CrOs2Ir4 (space group P63/mmc); r2SCAN; E_f: -0.03 eV atom⁻¹
Sc3CoO6 (space group R-3); r2SCAN; bulk modulus: 196 GPa
PbSi2O6 (space group P-31m); PBE0; E_f: -2.13 eV atom⁻¹
(CH4)2(S6) (space group P-3); r²SCAN+rVV10; total magnetic moment per atom: 0.00 μB per atom
Ga7InMg4Te16 (space group P-4); HSE06; computed E_g^SOC: 1.06 eV
ZnAl2Te4 (space group Pmn21); r²SCAN+rVV10; density: 4.89 g cm⁻³; cohesive energy: 3.27 eV atom⁻¹; vs measured: ZnAl2Te4 (defect chalcopyrite, I-4): density 4.95 g/cm³ (structure uncertain)
Au2MgGeS4 (space group I-42m); HSE06; computed energy gap: 0.92 eV
Zn2TeSe (space group I-42d); HSE06; computed minimum direct energy gap: 2.29 eV; computed E_g^SOC: 2.08 eV; vs measured: ZnSe0.5Te0.5 (alloy, F-43m): band gap 2.12 eV
Tl2GeO3 (space group P63/m); r2SCAN; modulus of rigidity: 6 GPa; elastic modulus (E): 16 GPa
lead(IV) oxide (PbO2) (space group P6_3mc); r²SCAN+rVV10; modulus of rigidity: 32 GPa; elastic modulus (E): 84 GPa
Ir3Ni3Ca2Sr (space group C2/m); r2SCAN; largest atomic magnetic moment: 0.30 Bohr magnetons; saturation magnetization: 0.00 T; unsigned degree of spin polarisation at E_F: 0.00 %; lowest energy among non-FM spin configurations, referenced to FM: -4 meV per magnetic atom
CdSiAs2 (space group Pca21); HSE06 with spin-orbit coupling where it matters, at 300 K; HSE06 density-of-states hole mass m_dh: 0.51 mₑ
VTiRhO6 (space group P4_2nm); r²SCAN+U; cell volume per atom: 10.2 Å3/atom
Mo2ScO6 (space group P2_1); r²SCAN+U; E_f: -2.53 eV atom⁻¹
Ba2ThSb2O (space group Immm); r²SCAN+rVV10; computed energy gap: 0.00 eV
HfTi3C4 (space group R-3m); r2SCAN; density: 7.15 g cm⁻³; energy relative to competing phases: 38 meV per atom; cohesive energy: 7.33 eV atom⁻¹; Fermi-level density of states: 0.13 per eV per atom